| Compound | System | Method | Remark | Result |
|---|---|---|---|---|
| unsupported 12-cation-layer HfO2 (110) slab cleaved from the tetragonal P42/nmc phase | indices in the a, b, c = 3.6, 3.6, 5.2 Å setting, adsorbate-free | r²SCAN on r²SCAN+rVV10 geometries | not checked against measurements; it may have no barrier to the lower form; only metastable | E_surf (mean of both faces) 1.75 J/m^2; E − E(bulk monoclinic P21/c) 384.0 meV per cation; absolute difference in E_vac between the top and bottom surfaces 0.01 eV |
| Mo(CH2CHCHCH2)2(ads) → Mo(CH2CHCHCH2)(CH2CHCHCH)(ads) + H(ads) on the Mo(110) surface | - | optB88-vdW//rev-vdW-DF2 | this method puts whole depositions too far uphill | ΔE_rxn (species adsorbed separately) -0.37 eV |
| amorphous InGaZnO4 with 6.9 OH per nm² | C atom (bonded to 3 H and N; C-N 1.47 Å; one of 5 alike) of intact adsorbed ZrCp(NMe2)3, coverage 0.86 per nm² | r²SCAN on r²SCAN+rVV10 geometries | one small patch, and a learned potential made the glass; the surface is metastable, as it has a lower form; at best metastable, as a reacted form is lower | Bader charge on C in the ground state 0.28 e; Bader atomic charge q(C) in the core-hole final state, hole charge counted -0.81 e; number of electrons gained by the adsorbate on core-hole formation from Bader analysis, which overestimates the charge transfer 0.15; peak-to-peak variation of the initial-state carbon 1s shift among like atoms 0.52 eV |
| Si(001) 2×1 surface without co-adsorbates | reaction SnH2* → SnH* + H* (decomposition of an adsorbed fragment; the group's H moves to a surface Si atom that is bonded to its site) bridging neighbouring atoms of two dimers in one row (Si and Si), in-plane supercell area 2.36 nm² | rev-vdW-DF2//r²SCAN+rVV10 | not checked against measurements | reaction energy for forming the product at the most favourable site found -1.10 eV |